Computed values

Sr2Pd5Au5 [Pmmm], Ca substituting for Sr (next to 6 Au and 12 Pd), 1 in 4 by r2SCAN meta-GGA => density of states within about 0.4 eV of the Fermi level 0.422 states/eV per atom